Compound & Symmetry & Case & Theory & Remark & Surface energy [J/m2] & experiment \\
\hline
Ni2Ga2Al & P-3m1 & (11-20) surface, 4.0 Å film & MACE-MPA-0 (machine-learned potential) & - & 1.27 & - \\
Mg1 Pb2 S2 Se1 & #156 & (112̄0) surface, 10.1 Å thick film & r2SCAN+rVV10 & doubtful: it includes the strain energy of another functional's geometry & 0.61 & - \\
Fe1 O4 S1 & #31 & (100) surface, 8.9 Å thick film & HSE06 & not the ground state & 0.35 & - \\
Y5 Zn1 & #123 & (110) surface, 5.0 Å thick film & PBEsol & - & 1.05 & - \\
KAuCdS2 & P2/c & (010) surface, 16.0 Å film & r²SCAN & - & 0.51 & - \\
In3 La4 & #148 & (101̄0) surface, 8.4 Å thick film & LDA & doubtful: it includes the strain energy of another functional's geometry & 0.92 & - \\
Pd3 Rh2 & #166 & (0001) surface, 11.1 Å thick film & r2SCAN+D3(BJ) & - & 3.11 & - \\
Au1 Ba2 Cu1 & #160 & (112̄0) surface, 6.8 Å thick film & r²SCAN & - & 0.53 & - \\
WAu & Pm-3m & (110) surface, 13.6 Å film & PBEsol & - & 0.33 & - \\
ordered PbS₀.₆Se₀.₄ & #139 & (110) surface, 12.0 Å thick film & rev-vdW-DF2 & doubtful: it includes the strain energy of another functional's geometry & 0.36 & - \\
C3 Si2 W1 & #44 & (010) surface, 19.1 Å thick film & PBEsol & - & 1.46 & - \\
C1 Ge1 Si1 Sn1 & #25 & (010) surface, 13.2 Å thick film & HSE12s & doubtful: it includes the strain energy of another functional's geometry & 1.18 & - \\
ScRu4Sn6 & I-42m & (001) surface, 14.6 Å film & r²SCAN & - & 1.55 & - \\
CsCl-type FeSi & - & (110) surface, 13.5 Å thick film & MACE-MPA-0 (machine-learned potential) & - & 1.73 & - \\
Al1 Cu1 Pt1 Ti1 & #216 & (110) surface, 6.5 Å thick film & EAM (force field) & - & 1.56 & - \\
Sc6Sn2Si & P-62m & (10-10) surface, 6.6 Å film & LDA & doubtful: it includes the strain energy of another functional's geometry & 1.50 & - \\
Ru4PdSi5 & P4/mmm & (110) surface, 4.1 Å film & r2SCAN+SOC & doubtful: it includes the strain energy of another functional's geometry & 1.53 & - \\
Ge3 Hf4 Mo1 & #140 & (101) surface, 11.7 Å thick film & HSE06 & doubtful: it includes the strain energy of another functional's geometry & 1.97 & - \\
Ba1 Cu1 Sn1 & #12 & (010) surface, 8.7 Å thick film & HSE06 & doubtful: it includes the strain energy of another functional's geometry & 0.78 & - \\
N1 Ni2 Ti6 & #12 & (100) surface, 15.1 Å thick film & PBEsol & - & 2.59 & - \\
Br1 Te2 Th1 Tl1 & #11 & (010) surface, 8.9 Å thick film & N12-SX & doubtful: it includes the strain energy of another functional's geometry & 0.34 & - \\
Hf6 In2 N1 & #164 & (0001) surface, 20.4 Å thick film & HSE06 & doubtful: it includes the strain energy of another functional's geometry & 1.84 & - \\
YPd2Si & Pnma & (100) surface, 10.9 Å film & MACE-MPA-0 (machine-learned potential) & - & 1.48 & - \\
Cu2 Ga1 Ni1 Sc4 & #166 & (112̄0) surface, 4.5 Å thick film & HSE06 & doubtful: it includes the strain energy of another functional's geometry & 1.33 & - \\
Fr2NbBr6 & Fm-3m & (110) surface, 7.6 Å film & r²SCAN & - & 0.11 & - \\
Ni1 Zn3 Zr2 & #194 & (101̄0) surface, 8.8 Å thick film & PET-OMat-S (machine-learned potential) & - & 1.36 & - \\
Ga2Al3As3Sb2 & I-4m2 & (100) surface, 6.2 Å film & r²SCAN & - & 0.73 & - \\
Ag3 In8 Zn1 & #221 & (111) surface, 7.5 Å thick film & r2SCAN+D4 & - & 0.70 & - \\
In2 Se1 & #164 & (112̄0) surface, 8.1 Å thick film & LDA & doubtful: it includes the strain energy of another functional's geometry & 0.46 & - \\
Al4 Sc1 Y3 & #123 & (110) surface, 12.4 Å thick film & r²SCAN & - & 1.19 & - \\
Au2 Cu3 & #166 & (0001) surface, 3.6 Å thick film & HSE06 & doubtful: it includes the strain energy of another functional's geometry & 1.26 & Cu0.6Au0.4 (alloy): mean surface energy 0.93 J/m² (1123 K) \\
hcp Hf & #194 & (0001) surface, 10.0 Å thick film & PET-OMat-S (machine-learned potential) & - & 1.84 & - \\